First-principles data

beta-ZrSi (Cmcm), dilute Pt solute by r²SCAN -> solution energy of Pt -1.46 eV, ΔH_sol(Pt) at saturation 0.29 eV, misfit volume of Pt 6.8 Å^3, binding energy of the platinum–vacancy complex -0.48 eV
ScZr₃N (No. 221), isolated Pt solute atom by r²SCAN -> solution energy of Pt -1.96 eV, ΔH_sol(Pt) at saturation 0.83 eV, misfit volume of Pt -9.9 Å^3
Nb₄GaC₂ (No. 63), isolated Pt solute atom by r²SCAN -> solution energy of Pt -0.66 eV, ΔH_sol(Pt) at saturation 0.53 eV, misfit volume of Pt 2.7 Å^3
CoNiSi4 (P4/mmm), dilute Pt solute by r²SCAN -> solution energy of Pt -1.24 eV, ΔH_sol(Pt) at saturation 0.14 eV, misfit volume of Pt 9.8 Å^3
ordered TiGe₀.₅Si₁.₅ (No. 20), isolated Pt solute atom by r²SCAN -> solution energy of Pt -0.18 eV, ΔH_sol(Pt) at saturation 1.44 eV, misfit volume of Pt -1.0 Å^3
Fe2CoGa (F-43m), dilute Pt solute by r²SCAN -> solution energy of Pt -1.28 eV, ΔH_sol(Pt) at saturation 0.32 eV, misfit volume of Pt 5.6 Å^3
FeSi2 (P4/mmm), dilute Pt solute by r²SCAN -> solution energy of Pt 0.09 eV, ΔH_sol(Pt) at saturation 1.38 eV, misfit volume of Pt 5.0 Å^3
AlB2-type TiB2 (P6/mmm), dilute Pt solute by r²SCAN -> solution energy of Pt 2.75 eV, ΔH_sol(Pt) at saturation 3.18 eV, misfit volume of Pt 3.2 Å^3
Ti₂TaC₂ (No. 15), isolated Pt solute atom by r²SCAN -> solution energy of Pt 1.86 eV, ΔH_sol(Pt) at saturation 3.83 eV, misfit volume of Pt -2.7 Å^3